HISS predicts that ordered SrNiSn0.5Si1.5 (Cm) (under uniaxial strain of -1.5% in the [100] direction) has a density of states N(E) averaged over approximately E_F ± 0.4 eV of 0.289 states/eV per atom, an E(ε) − E(0) of 1.647 meV atom⁻¹ and a longitudinal stress in uniaxial tension (+) or compression (−) of -1.814 GPa.

v2-sregTM gives ordered Ag2Zn0.5Cd0.5O4 (F-43m) (same cell size and shape as Cu4ZnCdO8) (remark: doubtful: the cells may be in different spin or electronic states, so their differences needn't come from the stated change) a density of states N(E) averaged over approximately E_F ± 0.4 eV of 0.882 states/eV per atom.

HSEsol predicts that Zr3Bi2Sb (Cmcm) has a density of states N(E) averaged over approximately E_F ± 0.4 eV of 0.436 states/eV per atom.

PBEsol predicts that BaPtGe (P2_13) (-3% (001) biaxial strain) has a density of states N(E) averaged over approximately E_F ± 0.4 eV of 0.292 states/eV per atom, an E(ε) − E(0) of 12.04 meV atom⁻¹ and a half-trace of the in-plane stress tensor (compression negative) of -2.450 GPa.

AM05 gives ZrTiTa12W2 (Fm-3) a density of states N(E) averaged over approximately E_F ± 0.4 eV of 1.020 states/eV per atom.

r2SCAN predicts that ordered ScAs0.5Sb0.5 (R-3m) (ordered, space group P2/m, 50% unlike pairs) has a density of states N(E) averaged over approximately E_F ± 0.4 eV of 0.166 states/eV per atom and an E − E(R-3m ordering) of -0.002 meV atom⁻¹.

HISS predicts that AgAuTl2Te8 (P-1) has a density of states N(E) averaged over approximately E_F ± 0.4 eV of 0.289 states/eV per atom.

MVS gives Ti2Si2O7 (C2/m) a density of states N(E) averaged over approximately E_F ± 0.4 eV of 0.367 states/eV per atom, a spin polarization near the Fermi level of 94.12 % and a largest local spin magnetic moment μ_spin of 0.865 μB.

PBEsol predicts that ZrTa2Fe3 (P4/mmm) (no spin) has a density of states N(E) averaged over approximately E_F ± 0.4 eV of 1.097 states/eV per atom and an energy relative to the ferromagnetically initialized state of 48.20 meV per Fe atom.

BLYP gives Ni7AgCuSn3 (Imm2) a density of states N(E) averaged over approximately E_F ± 0.4 eV of 0.691 states/eV per atom.

r2SCAN predicts that FeMn3Pd3 (P1) has a density of states N(E) averaged over approximately E_F ± 0.4 eV of 0.706 states/eV per atom and a largest local spin magnetic moment μ_spin of 3.950 μB.

PBEsol+SOC predicts that Ti2TaNbCu2Al10 (I4/mmm) has a density of states N(E) averaged over approximately E_F ± 0.4 eV of 0.669 states/eV per atom.

r2SCAN-L predicts that V3GeO8 (Immm) has a density of states N(E) averaged over approximately E_F ± 0.4 eV of 0.343 states/eV per atom, a spin polarization near the Fermi level of 98.73 % and a largest local spin magnetic moment μ_spin of 1.120 μB.

HSE06+D3(BJ) predicts that NbW3S4Se4 (Imm2) (under uniaxial strain of +2% in the [001] direction) has a density of states N(E) averaged over approximately E_F ± 0.4 eV of 0.228 states/eV per atom.

PBEsol gives NbCo2 (P63/mmc) a density of states N(E) averaged over approximately E_F ± 0.4 eV of 1.459 states/eV per atom, a spin polarization near the Fermi level of -6.14 % and a largest local spin magnetic moment μ_spin of 0.574 μB.

PBEsol gives Co7Ni5 (Pmm2) (under uniaxial strain of +2% in the [001] direction) a density of states N(E) averaged over approximately E_F ± 0.4 eV of 1.149 states/eV per atom, a spin polarization near the Fermi level of -62.55 %, a largest local spin magnetic moment μ_spin of 1.697 μB, an E(ε) − E(0) of 2.611 meV atom⁻¹ and a longitudinal stress in uniaxial tension (+) or compression (−) of 3.902 GPa.